Simulation summary

Task: estimate the PBE+D3(BJ) result for Mg2CaHgO4 (R3m) (pressure: 10 GPa).
Answer: V/N 11 Å^3/atom

Task: estimate the DFT (PBE) result for ZnCo2Ge (Fm-3m).
Answer: V/N 12 Å^3/atom

Q: What does DFT (r2SCAN) give for CdZnS2 (P3m1) (-1.2% biaxial strain in the (10-10) plane)?
A: The hole eff. mass (directional harmonic avg.) is 0.582 m₀, the E_strain is 2.510 meV per atom and the mean biaxial stress (tension positive) is -1.323 GPa.

Q: What does DFT (PBE) give for Al3As2Sb (P3m1)?
A: The hole eff. mass (directional harmonic avg.) is 0.219 m₀.

Task: estimate the DFT (PBE) result for LuTmIn2 (Fm-3m).
Answer: cell length a 7.496 Å, crystal density 9.044 g/cm^3 and ⟨d_NN⟩ 3.246 Å

Task: estimate the DFT (PBEsol) result for Li2F (P-3m1) (-1.6% strain applied along the [11-20] axis).
Answer: avg. transverse strain ε_T 0.254 %

Q: What does DFT (PBE) give for Mn4BAs2 (P-62m)?
A: The enthalpy of formation is -0.2 eV atom⁻¹.

Q: What does GW (G0W0 from PBEsol) give for SnSi5C6 (P3m1)?
A: The computed band-gap energy is 1.5 eV.